Q: What does r2SCAN give for BaGeAs2O8 in C2/m (-1% biaxial strain in the (001) plane)?
A: The strain energy per atom is 1.742 meV/atom and the average in-plane normal stress (+ tensile, − compressive) is -2.024 GPa.

Task: estimate the r2SCAN result for Sr2ScBiO6 in I4/m.
Answer: lowest zone-centre optic mode frequency (negative when imaginary) -84.18 cm^-1, average ε_∞ 4.373, static refractive index n(0) averaged over directions 2.091 and extraordinary minus ordinary refractive index 0.025